First-principles data

[r2SCAN shifted to the HSE06 gap] CuPdF4 (Pc, No. 7): direct absorption onset at α = 1 μm⁻¹ = 3.87 eV, calculated energy difference ΔE (absorption onset minus band gap) = 0.05 eV, direct absorption onset at α = 10 μm⁻¹ = 3.95 eV, α_dir(589 nm) = 0.00 per μm, ideal solar conversion efficiency of a 0.5 micron thick PV cell without phonon-assisted absorption = 0.1 %
[r2SCAN+U shifted to the HSE06 gap] Mg4FeO5 (P-1, No. 2): n(0) = 1.79, electronic dielectric constant = 3.21, index of refraction at 589 nm = 1.82, Δn (long-wavelength limit) = 0.010, birefringence (λ = 589 nm) = 0.012, reciprocal dispersive power = 46